DFT results

Task: estimate the r2SCAN meta-GGA result for S segregant at the Σ3 (112)[1-10] STGB in bcc W (one impurity atom per 0.74 nm²) (remark: only its sign was checked against measurements).
Answer: Rice-Wang embrittlement energy per solute atom, signed negative for embrittlers and positive for cohesion enhancers, solute not redistributed after cleavage -3.77 eV and ΔW_sep (solute at its as-cleaved surface site) -0.82 J m-2

Q: What does DFT (PBEsol) give for Sn segregated at the Σ7 (321)[-111] symmetric tilt grain boundary in fcc Rh (one impurity atom per 0.81 nm²) (remark: only its sign in r2SCAN was checked against measurements)?
A: The Rice-Wang change in cleavage work per impurity atom (negative when embrittling), impurity at its minimum-energy site on either cleaved surface is -1.69 eV.

Task: estimate the r2SCAN meta-GGA result for W substituting for Si at the (131) twin boundary in C54 TiSi2 (one solute atom per 0.73 nm², with a the shortest axis and c the longest) (remark: not checked against measurements).
Answer: Rice-Wang embrittlement energy per solute atom, signed negative for embrittlers and positive for cohesion enhancers, solute not redistributed after cleavage 0.27 eV, ΔW_sep (solute at its as-cleaved surface site) 0.06 J m-2 and surface segregation energy from a substitutional site in bulk TiSi2, solute left at its as-cleaved site (negative if bound) -0.65 eV

Q: What does DFT (PBEsol) give for Ti substituting for Sc at the Al3Sc(111)/Ta-terminated WC-type TaN(0001) coincidence interface (areal solute density 1/0.87 nm⁻², commensurate 1:4 surface cells, θ = 0°, ε(TaN) = -1.6%, -1.6%) (remark: the same calculation in r2SCAN missed its lab check; an idealized interface, with no sites tried inside the TaN; the conductor would break within itself first)?
A: The Rice-Wang change in work of separation per solute atom, solute on the Al3Sc fracture surface (negative if embrittling) is 0.12 eV.

Q: What does r2SCAN meta-GGA give for W at a Σ = 13 (431)[-111] symmetric tilt GB in face-centred cubic Cu (one impurity atom per 0.98 nm²) (remark: only its sign was checked against measurements)?
A: The Rice-Wang change in cleavage work per impurity atom (negative when embrittling), impurity at its minimum-energy site on either cleaved surface is 0.05 eV and the segregation-induced change in ideal work of fracture per unit area, solute at its most stable site on either fracture surface is 0.01 J m-2.

Task: estimate the r2SCAN meta-GGA result for Mo substituting for Co at the coincidence interface of Si-terminated CoSi2(111) with Ru(0001) (one solute atom per 0.86 nm², matched at 7:13 surface cells, rotated by 5.2°, Ru strained by 2% and 2%) (remark: this method missed its lab check; an idealized interface, with no sites tried inside the Ru; the conductor would break within itself first).
Answer: Rice-Wang change in work of separation per solute atom, solute on the Ru fracture surface (negative if embrittling) 1.89 eV and change in work of separation per unit area (solute on the Ru fracture surface) 0.35 J m-2

Q: What does r2SCAN meta-GGA give for Pd at the Σ13 symmetric tilt grain boundary of bcc Mo with boundary plane (431) and tilt axis [-111] (one impurity atom per 1.01 nm²) (remark: only its sign was checked against measurements)?
A: The Rice-Wang change in cleavage work per impurity atom (negative when embrittling), impurity at its minimum-energy site on either cleaved surface is -0.84 eV and the segregation-induced change in ideal work of fracture per unit area, solute at its most stable site on either fracture surface is -0.13 J m-2.

Q: What does r2SCAN meta-GGA give for hcp Ru (20-21)[1-210] symmetric tilt grain boundary containing Cl (one impurity atom per 0.72 nm²) (remark: only its sign was checked against measurements; the host has moments that may be an artifact)?
A: The Rice-Wang change in cleavage work per impurity atom (negative when embrittling), impurity at its minimum-energy site on either cleaved surface is -5.07 eV and the segregation-induced change in ideal work of fracture per unit area, solute at its most stable site on either fracture surface is -1.13 J m-2.

Q: What does DFT (PBEsol) give for O in an interstitial site of the (112) symmetric tilt grain boundary about [1-10] in C11b MoSi2 (one impurity atom per 0.82 nm²) (remark: not checked against measurements)?
A: The Rice-Wang embrittlement energy per solute atom, signed negative for embrittlers and positive for cohesion enhancers, solute not redistributed after cleavage is -1.81 eV.

Task: estimate the RPBE result for Ni at the coincidence interface of Ru(0001) with Ta-terminated WC-type TaN(0001) (one solute atom per 1.01 nm², matched at 16:13 surface cells, rotated by 13.9°, TaN strained by 2.2% and 2.2%) (remark: the same calculation in r2SCAN missed its lab check; an idealized interface, with no sites tried inside the TaN; the conductor would break within itself first).
Answer: Rice-Wang change in work of separation per solute atom, solute on the TaN fracture surface (negative if embrittling) -0.31 eV

Task: estimate the RPBE result for interstitial carbon at the coincidence boundary between RhAl(110) and the O-terminated (0001) surface of α-quartz SiO2 (areal solute density 1/1.25 nm⁻², commensurate 10:6 surface cells, θ = 0°, ε(SiO2) = 0.9%, -1.1%) (remark: the same calculation in r2SCAN missed its lab check; an idealized interface, with no sites tried inside the SiO2; the partner has distorted; the conductor would break within itself first; the fracture surfaces are metastable; the bare oxygen-rich face may have a lower form).
Answer: Rice-Wang change in work of separation per solute atom, solute on the RhAl fracture surface (negative if embrittling) 0.12 eV

Q: What does r2SCAN meta-GGA give for Ta at the coincidence boundary between Cu (001) and TiN (001) (areal solute density 1/0.83 nm⁻², commensurate 13:9 surface cells, θ = 33.7°, ε(TiN) = 1.5%, 1.5%) (remark: this method missed its lab check; an idealized interface, with no sites tried inside the TiN)?
A: The Rice-Wang change in work of separation per solute atom, solute on the Cu fracture surface (negative if embrittling) is 1.79 eV and the change in work of separation per unit area (solute on the Cu fracture surface) is 0.35 J m-2.

Task: estimate the DFT (PBEsol) result for Ru-for-Si substitution at the CSL interface of tetragonal MoSi2(110) and WC-type TaN(0001) (Ta-terminated) (areal solute density 1/0.71 nm⁻², commensurate 4:9 surface cells, θ = 0.1°, ε(TaN) = 2.8%, 2.5%) (remark: the same calculation in r2SCAN missed its lab check; an idealized interface, with no sites tried inside the TaN; the conductor would break within itself first).
Answer: Rice-Wang change in work of separation per solute atom, solute on the MoSi2 fracture surface (negative if embrittling) -0.03 eV

Q: What does RPBE give for substitutional C on a Si site at the tetragonal MoSi2(110)/bcc Ta(110) coincidence interface (solute coverage 1 atom per 1.06 nm², 3:7 coincidence cell, 24.7° rotation, Ta strained 1.4% and -3.1%) (remark: the same calculation in r2SCAN missed its lab check; an idealized interface, with no sites tried inside the Ta; the conductor would break within itself first)?
A: The Rice-Wang change in work of separation per solute atom, solute on the Ta fracture surface (negative if embrittling) is -1.95 eV.

Q: What does r2SCAN meta-GGA give for copper substituted for aluminum at the coincidence interface of RuAl(110) and oxygen-terminated alpha-quartz SiO2(0001) (areal solute density 1/1.26 nm⁻², commensurate 10:6 surface cells, θ = 0°, ε(SiO2) = 1.1%, -1%) (remark: this method missed its lab check; an idealized interface, with no sites tried inside the SiO2; the partner has distorted; may not be fully relaxed; the host has moments that may be an artifact; the interface was relaxed in a higher electronic state; the conductor would break within itself first; the fracture surfaces are metastable; the bare oxygen-rich face may have a lower form)?
A: The Rice-Wang change in work of separation per solute atom, solute on the RuAl fracture surface (negative if embrittling) is -0.61 eV and the change in ideal work of separation per unit area on solute segregation, solute remaining on the RuAl surface is -0.08 J m-2.

Q: What does RPBE give for interstitial F at the coincidence interface of Si-terminated NiSi2(111) with Si-terminated 3C-SiC(111) (one solute atom per 1.13 nm², matched at 9:13 surface cells, rotated by 13.9°, SiC strained by 2.9% and 2.9%) (remark: the same calculation in r2SCAN missed its lab check; an idealized interface, with no sites tried inside the SiC; the conductor would break within itself first)?
A: The Rice-Wang change in work of separation per solute atom, solute on the NiSi2 fracture surface (negative if embrittling) is -1.69 eV.